Computed values

| formula | symmetry | theory | surface energy per unit area [J/m^2] |
|---|---|---|---|
| (10-13)-oriented Ni3O(OH)4 surface | P-3m1, No. 164 | r2SCAN+U+rVV10 | 0.9 |